3C-SiC (space group F-43m) doped with 1.5×10²¹ cm⁻³ Te occupying 3.12% of the Si sites, periodic array of neutral dopants, at the undoped r2SCAN lattice, site symmetry -43m, no spin-orbit coupling by LAK on r2SCAN geometries (remark: not checked against measurements; another form is close in energy, and other methods may prefer it) -> ΔE_VBM (doped minus undoped, host cores aligned) -0.106 eV, unfolded spectral weight of the valence band maximum 99 %, fraction of the valence band edge state on tellurium 0.8 %, doping-induced conduction band edge shift (aligned at the host cores) -0.288 eV, retained spectral weight at the conduction band minimum (CBM) 97 %, Te contribution to the conduction band minimum 13 %
CCHCO adsorbed on Ir(111) precovered with 4.8 CH3C per nm², 1.03 nm² cell by optB88-vdW//rev-vdW-DF2 (remark: the same calculation in rev-vdW-DF2 missed its lab check on clean surfaces) -> E_f [CH4(g)/H2O(g)/H2(g) reference] 3.77 eV, coverage-induced change in adsorption energy from the clean surface (positive if weaker) 0.22 eV
gas-phase ligand exchange between WF6 and SiH2I2 to form WF5I and SiH2FI by PW6B95-D3(BJ)//ωB97X-D3(BJ) (remark: not checked against measurements) -> reaction enthalpy ΔHr (298 K) -0.2 kJ/mol
a-InZnO (In:Zn = 5:1), In atom (bonded to 5 O at 1.99 to 2.23 Å), defect-free, quenched sample 2 by HSE06 on r2SCAN geometries (remark: such values missed their lab check, which had only other elements; a learned potential made the glass) -> ¹¹⁵In quadrupole coupling C_Q (eQV_zz/h) -147 MHz
elementary step HCOO* → CO2* + H* on CO-covered Rh(111) with 6.0 preadsorbed CO per nm², 1.01 nm² cell by r2SCAN+rVV10//rev-vdW-DF2 (remark: not checked against measurements; the slab's lower magnetic state isn't used) -> reaction energy with each species adsorbed separately 0.12 eV
Ta in place of Si at the (011) twin boundary in C54-phase TiSi2, 3.53 solute atoms per nm², with a the shortest axis and c the longest by PBEsol + Landauer transport (remark: the same calculation in r2SCAN missed its lab check on pure metals' clean boundaries; may not be converged) -> impurity-induced excess boundary resistance (resistance × area) 0.897 fΩ m², area-specific resistance 1.68 fΩ m², 1 − T̄ (T̄ = mean electron transmission probability) 50.6 %, specific Landauer conductance (per unit area) 0.3014 ×10¹⁵ S/m²
[As(HPO4)(OH)2]⁻(aq), trigonal pyramidal, singlet, ligand bound by 1 phosphoryl O, protonated at phosphoryl O; ligand, in any protonation state: phosphate by B3LYP-D4/C-PCM with no outer waters -> max. harmonic vib. freq. 3746 cm^-1
In-Ga-Zn oxide (amorphous, 3:1:1 metal atomic ratio), O atom (bonded to 2 In and 2 Ga; to 1 In and 2 Ga without the defect; 3.44 Å from the defect) at an O vacancy (charge +2; the missing O was bonded to 2 In and 2 Zn; nearest metals Zn at 2.2 Å, In at 2.4 Å, In at 2.5 Å, Zn at 2.7 Å and Ga at 3.4 Å) by DFT (r2SCAN) (remark: such values missed their lab check; a learned potential made the glass) -> ¹⁷O quadrupolar coupling constant C_Q 2.53 MHz, EFG asymmetry parameter η 0.85
InGaZnO4 with an amorphous structure, O atom (bonded to 2 In, 1 Ga and 1 Zn; 3.16 Å from the defect) at an O vacancy (charge +2; the missing O was bonded to 2 In, 1 Ga and 1 Zn; nearest metals Ga at 2.1 Å, In at 2.4 Å, Zn at 2.6 Å, In at 2.8 Å and Zn at 3.2 Å) by DFT (r2SCAN) (remark: such values missed their lab check; a learned potential made the glass; includes a lasting rearrangement of the glass) -> ¹⁷O quadrupolar coupling constant C_Q 2.31 MHz, EFG asymmetry parameter η 0.86
GaN (wurtzite), Be content 25% and Hf content 25% of cation sites, stress-free, one quasi-random Ga24Be12Hf12N48 cell, single domain by r2SCAN+rVV10 -> e33 (clamped-ion) -0.74 C/m², internal-strain contribution to the piezoelectric constant e33 2.51 C/m², clamped-ion elastic modulus C33 416 GPa
(0001) surface of β-Si3N4 with 6.0 OH and 6.0 NH groups per square nanometre, MoO2Cl2 adsorbed on a full inhibitor layer of (dimethylamino)trimethylsilane (bound by SiMe3(NMe2) + H* → SiC3H9* + C2H7N; 2.0 per nm²), 1.50 nm² cell by r2SCAN+rVV10 (remark: the slab has a lower form) -> closest Mo···H contact, Mo of the molecule to H of an inhibitor 3.23 Å, h(Mo) of the precursor above the uppermost heavy atom of the unperturbed layer 2.0 Å, Q_Bader(adsorbate) -0.01 e
polar orthorhombic HfO2 (Pca21, #29), interstitial Ti atom (Ti_i) by DFT (r2SCAN) -> shortest Ti–O bond length, q = +4 1.88 Å, shortest Ti–O bond length, q = +3 1.93 Å, shortest Ti–O bond length, q = +2 1.95 Å, shortest Ti–O bond length, q = +1 1.97 Å, shortest Ti–O bond length, q = 0 2.04 Å, shortest Ti–O bond length, q = -2 2.05 Å
ZnS (F-43m, #216), (111)-oriented surface, 18.7 Å slab, with a stepped cut in a cell of 7.63 × 7.63 Å at 60° by DFT (r2SCAN) (remark: may depend on the slab's thickness; may be a surface state) -> depth of the highest filled level below the vacuum level (the lower of its 2 distinct values) 5.52 eV, depth of the highest filled level below the vacuum level (the higher of its 2 distinct values) 5.72 eV
amorphous Si4O5N2, one N2 molecule, at one cell's lowest site, centred 2.74 Å from the nearest atom of the undisturbed glass, closest contact N to O 2.71 Å by r2SCAN+rVV10 (remark: not checked against measurements; a learned potential made the glass) -> energy of solution from the gas phase (negative if energetically favourable) -0.09 eV, zero-point correction to the dissolution energy 0.04 eV
gas-phase ion-pair formation e⁻ + AlCl2(OEt) → AlCl2⁻ + OEt⁺ (rearranged) + e⁻ by B2GP-PLYP-D3(BJ)//ωB97X-D3(BJ) (remark: not checked against measurements) -> thermodynamic threshold (T = 0 K) 8.89 eV
atomic phosphorus adsorbed as a layer on Si-terminated Mo5Si3(110), 1.01 nm² cell by RPBE//rev-vdW-DF2 (remark: not checked against measurements) -> average formation energy per adsorbate with respect to PH3 and H2 gases, 1.0 adsorbates/nm² -0.95 eV, average formation energy per adsorbate with respect to PH3 and H2 gases, 4.0 adsorbates/nm² -0.91 eV, average formation energy per adsorbate with respect to PH3 and H2 gases, 6.0 adsorbates/nm² -0.76 eV, average formation energy per adsorbate with respect to PH3 and H2 gases, 8.0 adsorbates/nm² -0.49 eV, average formation energy per adsorbate with respect to PH3 and H2 gases, 11.9 adsorbates/nm² -0.20 eV, average formation energy per adsorbate with respect to PH3 and H2 gases, 13.9 adsorbates/nm² -0.11 eV
the gas-phase dissociative electron attachment e⁻ + SiH(vinyl) → SiH⁻ + C2H3 by PBE0-D3(BJ)//ωB97X-D3(BJ) (remark: not checked against measurements) -> thermodynamic threshold (T = 0 K) 2.17 eV
electron-impact dissociative attachment of IrOI2 gas forming IrOI and I⁻ by ωB97M-V//ωB97X-D3(BJ) (remark: not checked against measurements; a ground state's spin is unsure; spin-contaminated) -> thermodynamic threshold (T = 0 K) -0.80 eV
stack of monoclinic HfO2(010) between Mo(110) electrodes, interface 1 by hybrid DFT (HSE06) (remark: one small model of the interface; this method failed its lab check) -> SBH for electrons at the metal/oxide contact 1.49 eV
zinc-blende Ge0.5Si0.5, In substituting for Si (In_Si), ordered model, charge -1, no free-carrier scattering, 1e20 defects/cm³ by PBEsol (partly with r2SCAN force constants) + T-matrix and Boltzmann transport (remark: the same calculation in r2SCAN missed its lab check on dopants that give free carriers; the real, disordered material conducts heat much less well) -> average phonon-defect scattering rate at 0.5 THz due to force-constant changes only 0.0070 ns⁻¹, average phonon-defect scattering rate at 1 THz due to force-constant changes only 0.12 ns⁻¹, average phonon-defect scattering rate at 1.5 THz due to force-constant changes only 0.87 ns⁻¹, average phonon-defect scattering rate at 2 THz due to force-constant changes only 16 ns⁻¹, average phonon-defect scattering rate at 3 THz due to force-constant changes only 57 ns⁻¹, average phonon-defect scattering rate at 4 THz due to force-constant changes only 39 ns⁻¹
gas-phase reaction TiCl3(NH2) → TiCl3 + NH2 by PBE0-D3(BJ) -> Ti-N bond distance to the departing ligand in the reactant complex 1.839 Å, cumulative Wiberg-Mayer bond order of the leaving ligand to the remaining fragment 1.21, relaxed force constant (1/compliance constant) of the scissile bond 388 N/m, net charge on the dissociating ligand in the undissociated reactant from Bader analysis -0.41 e, electronic dissociation energy with fragments kept at their geometries in the reactant 359 kJ/mol
bare Mo(110) surface, reaction C2H3O* + H2O → C2H4O + OH* at a full inhibitor layer of acetic acid (bound by AcOH → C2H3O* + O* + ½ H2; 3.9 per nm²), 1.54 nm² cell, gas at 10 Pa by transition-state theory on r2SCAN+rVV10 (remark: this method missed its lab check on layers' densities and losses) -> log10(k_des/s⁻¹) of the gaseous product at 250 °C 6.6, base-10 logarithm of the reactive sticking coefficient, 250 °C -7.5
C dangling bond (backed by three Si) near the interface of nitrided SiO2 on 4H-SiC(11-20), 0.8 Å into the 4H-SiC from interface 1 by hybrid DFT (HSE06) (remark: one site in one model; this method missed its lab check) -> isotropic part of the C-13 hyperfine tensor on the atom with the most spin, charge state 0 98.2 MHz
migration of the C atom from a deeper site toward the Si-terminated (110) surface of Mo3Si, 1.5 C atoms/nm², from its most stable site up to 2.15 Å deep to that on the surface by RPBE + harmonic transition-state theory on rescaled rev-vdW-DF2 geometries and vibrations (remark: not checked against measurements) -> log10 k (k in s⁻¹) at 200 °C 7.4, log10 k (k in s⁻¹) at 300 °C 8.4, log10 k (k in s⁻¹) at 400 °C 9.1